Simulation summary

| formula | symmetry | measured | method | remark | result |
|---|---|---|---|---|---|
| ScCoGa | Pnma | - | r2SCAN | - | maximum atomic magnetic moment μ_max 1.21 μ_B; saturation magnetisation μ_0M_s 0.00 T; magnitude of the spin polarisation P at the Fermi energy 0.00 %; energy of the lowest non-ferromagnetic order relative to the ferromagnetic state -54 meV per magnetic atom |
| NiU2O6 | P321 | - | r2SCAN+U | - | maximum atomic magnetic moment μ_max 1.69 μ_B; saturation magnetisation μ_0M_s 0.07 T; energy of the lowest non-ferromagnetic order relative to the ferromagnetic state -6 meV per magnetic atom |
| Lu2Mn3O7 | Pnnm | - | r2SCAN | - | maximum atomic magnetic moment μ_max 3.90 μ_B; saturation magnetisation μ_0M_s 0.00 T; energy of the lowest non-ferromagnetic order relative to the ferromagnetic state -74 meV per magnetic atom |
| Nd3Cu2Hf(PO4)(SO4)3(TeO3)4 | P1 | - | r2SCAN+U | 4f moments left out | maximum atomic magnetic moment μ_max 0.74 μ_B; saturation magnetisation μ_0M_s 0.00 T; energy of the lowest non-ferromagnetic order relative to the ferromagnetic state -1 meV per magnetic atom |
| CoOs4Ir4Au | P-3m1 | - | r2SCAN | the magnetic order is undecided | maximum atomic magnetic moment μ_max 2.10 μ_B; saturation magnetisation μ_0M_s 0.00 T; magnitude of the spin polarisation P at the Fermi energy 0.00 %; energy of the lowest non-ferromagnetic order relative to the ferromagnetic state -1 meV per magnetic atom |
| Ru2Si2O9 | Cm | - | r2SCAN+rVV10 | - | maximum atomic magnetic moment μ_max 1.08 μ_B; saturation magnetisation μ_0M_s 0.00 T; energy of the lowest non-ferromagnetic order relative to the ferromagnetic state -153 meV per magnetic atom |
| Ni5Al6O8(AsO4)4 | C2/m | - | r2SCAN+U | the magnetic order is undecided | maximum atomic magnetic moment μ_max 1.69 μ_B; saturation magnetisation μ_0M_s 0.06 T; energy of the lowest non-ferromagnetic order relative to the ferromagnetic state -6 meV per magnetic atom |
| pyrochlore Mn2Sc2O7 | - | - | r2SCAN | - | maximum atomic magnetic moment μ_max 2.54 μ_B; saturation magnetisation μ_0M_s 0.64 T; energy of the lowest non-ferromagnetic order relative to the ferromagnetic state 1 meV per magnetic atom |
| GdAg8Hg16B7Se32 | P-4 | - | r2SCAN+rVV10 | the magnetic order is undecided | maximum atomic magnetic moment μ_max 6.99 μ_B; saturation magnetisation μ_0M_s 0.05 T; energy of the lowest non-ferromagnetic order relative to the ferromagnetic state 0.0 meV per magnetic atom |
| Mn2Ti2F15 | C2 | - | r2SCAN+U+rVV10 | the magnetic order is undecided | maximum atomic magnetic moment μ_max 3.25 μ_B; saturation magnetisation μ_0M_s 0.36 T; energy of the lowest non-ferromagnetic order relative to the ferromagnetic state 0.0 meV per magnetic atom |
| Pb3BiTe4 | Pm-3m | - | r2SCAN+rVV10 | the magnetic order is undecided | maximum atomic magnetic moment μ_max 0.47 μ_B; saturation magnetisation μ_0M_s 0.00 T; magnitude of the spin polarisation P at the Fermi energy 0.00 % |
| Rb7Pb4O12 | P-1 | - | r2SCAN | the magnetic order is undecided | maximum atomic magnetic moment μ_max 0.72 μ_B; saturation magnetisation μ_0M_s 0.02 T; energy of the lowest non-ferromagnetic order relative to the ferromagnetic state 0.0 meV per magnetic atom |
| Nb3SeS4 | R3m | - | r2SCAN | the magnetic order is undecided | maximum atomic magnetic moment μ_max 0.97 μ_B; saturation magnetisation μ_0M_s 0.05 T; magnitude of the spin polarisation P at the Fermi energy 39 %; energy of the lowest non-ferromagnetic order relative to the ferromagnetic state 0.0 meV per magnetic atom |
| YCo | P6_3/mmc | YCo (amorphous): saturation moment per atom 0.3 μB (film, 4.2 K) | r2SCAN | - | maximum atomic magnetic moment μ_max 1.60 μ_B; saturation magnetisation μ_0M_s 0.00 T; magnitude of the spin polarisation P at the Fermi energy 0.00 %; energy of the lowest non-ferromagnetic order relative to the ferromagnetic state -34 meV per magnetic atom |
| Rh2TiSn | Fm-3m | - | r2SCAN | the magnetic order is undecided | maximum atomic magnetic moment μ_max 0.35 μ_B; saturation magnetisation μ_0M_s 0.18 T; magnitude of the spin polarisation P at the Fermi energy 2 %; energy of the lowest non-ferromagnetic order relative to the ferromagnetic state 3 meV per magnetic atom |
| RbV4O10 | Immm | - | r2SCAN | the magnetic order is undecided | maximum atomic magnetic moment μ_max 0.21 μ_B; saturation magnetisation μ_0M_s 0.04 T; magnitude of the spin polarisation P at the Fermi energy 100 %; energy of the lowest non-ferromagnetic order relative to the ferromagnetic state 0.0 meV per magnetic atom |
| gadolinium zirconate (Gd2Zr2O7) | Cc | - | r2SCAN | - | maximum atomic magnetic moment μ_max 6.85 μ_B; saturation magnetisation μ_0M_s 0.00 T; energy of the lowest non-ferromagnetic order relative to the ferromagnetic state -3 meV per magnetic atom |
| NaBi7Cu7TcO8Se8 | Pm | - | r2SCAN | the magnetic order is undecided | maximum atomic magnetic moment μ_max 2.41 μ_B; saturation magnetisation μ_0M_s 0.08 T; magnitude of the spin polarisation P at the Fermi energy 100 % |
| TiNb2S6 | P6_3/mcm | - | r2SCAN+rVV10 | the magnetic order is undecided | maximum atomic magnetic moment μ_max 0.40 μ_B; saturation magnetisation μ_0M_s 0.00 T; magnitude of the spin polarisation P at the Fermi energy 0.00 %; energy of the lowest non-ferromagnetic order relative to the ferromagnetic state -1 meV per magnetic atom |
| YCo4B2C | Cmmm | - | r2SCAN | - | maximum atomic magnetic moment μ_max 1.73 μ_B; saturation magnetisation μ_0M_s 0.00 T; magnitude of the spin polarisation P at the Fermi energy 0.00 %; energy of the lowest non-ferromagnetic order relative to the ferromagnetic state -16 meV per magnetic atom |
| LiRuTeO6 | P-31c | - | r2SCAN | - | maximum atomic magnetic moment μ_max 1.50 μ_B; saturation magnetisation μ_0M_s 0.00 T; energy of the lowest non-ferromagnetic order relative to the ferromagnetic state -45 meV per magnetic atom |
| Ca3MnN3 | R-3 | - | r2SCAN | - | maximum atomic magnetic moment μ_max 1.98 μ_B; saturation magnetisation μ_0M_s 0.32 T; magnitude of the spin polarisation P at the Fermi energy 100 %; energy of the lowest non-ferromagnetic order relative to the ferromagnetic state 18 meV per magnetic atom |
| Ra4Nb6O13 | I4mm | - | r2SCAN | the magnetic order is undecided | maximum atomic magnetic moment μ_max 0.24 μ_B; saturation magnetisation μ_0M_s 0.03 T; magnitude of the spin polarisation P at the Fermi energy 20 % |
| RaCuO2 | P4_2/mmc | - | r2SCAN+U | - | maximum atomic magnetic moment μ_max 0.50 μ_B; saturation magnetisation μ_0M_s 0.00 T; energy of the lowest non-ferromagnetic order relative to the ferromagnetic state -92 meV per magnetic atom |